DFT results

| compound | case | method | remark | result |
|---|---|---|---|---|
| Si(111) with a full layer of Cl, one on each top Si atom | etch step (*Si)2SiCl2 + H(g) → (*Si)SiHCl2 + *Si• (H• breaking the Si-Si back bond; once the site has reacted with 1 Cl2), 1.15 nm² surface cell | RPBE//r²SCAN+rVV10 | r2SCAN+rVV10 missed its lab check on barriers; an adsorbed atom starts beneath the surface; includes the strain of a crowded layer; its electronic state is in doubt; semilocal DFT tends to lower or remove radicals' barriers; the path was followed in a higher electronic state | E_b,rev 2.91 eV |
| bare Al₂O₃(0001) (α phase) | reaction MoF6 → MoF5* + F* (dissociative adsorption), 1.37 nm² surface cell | RPBE//r²SCAN+rVV10 | r2SCAN+rVV10 missed its lab check on barriers; a barrierless path may exist; a lower path may exist; other bonds change too; the path was followed in a higher electronic state; the saddle covers only part of the step; the saddle may be that of another motion | activation energy of the reverse step, largest rise from a minimum to a saddle 3.45 eV |
| otherwise H-covered Ge(110) | reaction SiCl3* + H* → SiCl2* + HCl(g) (elimination from an adsorbed fragment; the group's Cl leaves with the other site's H) at two bonded surface atoms (Ge-SiCl3 and Ge-H), 1.36 nm² cell | rev-vdW-DF2//r²SCAN+rVV10 | not checked against measurements; a state with two lone dangling bonds may have a lower, spin-polarized form; other bonds change too | backward barrier from the adsorbed products 0.39 eV |
| clean aluminum (111) surface | reaction Cl* + SiH3* → SiH3Cl (ligand's removal by a reducing agent's fragment; following SiH3Cl → SiH3* + Cl*; the grafted Si is bonded to one Al of the surface), 1.10 nm² surface cell | r²SCAN+rVV10 | not checked against measurements; its electronic state is in doubt | backward barrier from the adsorbed products 0.74 eV |
| α-cristobalite SiO2(101) with 4.9 single silanols per nm² | reaction O-H* + V(NEtMe)4 → O-V(NEtMe)3* + HNEtMe (first ligand exchange), 1.63 nm² cell | r²SCAN+rVV10 | this method missed its lab check on barriers; a barrierless path may exist; a higher saddle may lie on the way; other bonds change too; the saddle covers only a later part of the step; the saddle covers only part of the step | backward barrier from the adsorbed products 0.79 eV |
| near-interface N dangling bond back-bonded to two Si for Si₂N₂O on Si(001) | 3.2 Å into the amorphous Si2N2O from interface 2, total charge 0, reaction: N• + H2 → N-H + H | HSE06 | one path at one site in one model; only one step of a longer route, starting from an intermediate; not checked against measurements | E_TS − E_FS 0.92 eV |
| otherwise unpassivated GaN(10-10) surface | reaction NH3(g) + CH3* → NH2* + CH4(g) (exchange with a surface group; the molecule's H atom bonds to the surface group's C atom, and the rest of the molecule stays on the surface) at a surface Ga atom, adjacent N-H group, surface supercell of 1.32 nm² | rev-vdW-DF2//r²SCAN+rVV10 | not checked against measurements; a higher saddle may lie on the way; the barrier may be largely the molecule's release from another site; the saddle covers only a later part of the step; the saddle covers only part of the step | backward barrier from the adsorbed products 0.56 eV |
| silicon dangling bond back-bonded to three silicon atoms near the interface of HfSiO₄ with Si(001) | 0.5 Å into the Si from interface 2, the lower (001) face of Si against HfSiO4, total charge 0, reaction: Si-Cl + H2O → Si-OH + HCl | RPBE | one path at one site in one model; the climb out of an intermediate well exceeds this barrier; more than one step, with one saddle converged; not checked against measurements | E_TS − E_FS 0.10 eV |
| (100)-(2×1) Si₀.₅Ge₀.₅ with one Cl on each dimer atom | etch step (*Ge)2(*GeCl)SiCl + Cl(g) → (*Ge)(*GeCl)SiCl2 + *Ge• (Cl• breaking the Si-Ge back bond, from the Si side), starting geometry around one Si atom: Si-Cl bond of 2.04 Å, Si-Ge bonds of 2.38, 2.39 and 2.46 Å, in a cell of 1.22 nm² | r²SCAN+rVV10 | this method missed its lab check on barriers; a structure isn't fully relaxed; its electronic state is in doubt; one random arrangement of the alloy; semilocal DFT tends to lower or remove radicals' barriers; the saddle may be that of another motion | E_b,rev 1.38 eV |
| As_2O≡Ga• near Al₂O₃ on cation-terminated In₀.₅Ga₀.₅As(001) | 0.5 Å into the In0.5Ga0.5As from interface 1, the upper cation-terminated (001) face of In0.5Ga0.5As against Al2O3, total charge 0, reaction: Ga-H + H2O → Ga-OH + H2 | HSE06 | one path at one site in one model; the products have a lower arrangement; not checked against measurements | E_TS − E_FS 1.11 eV; reaction energy, ΔE 0.08 eV |
| H-covered Ge(001)-2×1 | reaction GeH3SiH3(g) + H* → GeH3* + SiH4(g) (exchange with a surface group; the two bonds swap partners) at a surface Sn atom next to Ge, 2.56 nm² cell | rev-vdW-DF2//r²SCAN+rVV10 | not checked against measurements; the path's product lies well above the lowest | backward barrier from the adsorbed products 0.90 eV |
| chlorinated rutile TiO2(110), with 2.6 terminal Cl and 2.6 bridging Cl per nm² | etch step *TiCl2 + *O + HF(g) + HF(g) → *TiCl2-F + *O-H + HF(g), where F is shared with Ti (HF splitting its H-F bond over TiCl2 and O, with a second HF as the proton's relay), at a site where one Ti atom starts bonded to O at 1.83, O at 1.84, O at 1.96, O at 2.01, Cl at 2.47, Cl at 2.50 Å, 1.15 nm² cell | ωB97M-V//r²SCAN+rVV10 | not checked against measurements; a barrierless path may exist; a higher saddle may lie on the way; includes the strain of a crowded layer; other bonds change too; sensitive to the slab's thickness; the barrier may be largely the molecule's release from another site; the product isn't quite the equation's; the saddle covers only a later part of the step; the saddle covers only part of the step | backward barrier from the adsorbed product state 1.45 eV |